Calculated properties

Task: estimate the HSE06 result for Ca3Al2As4 (Pnnm, orthorhombic).
Answer: theoretical lowest direct bandgap 1.42 eV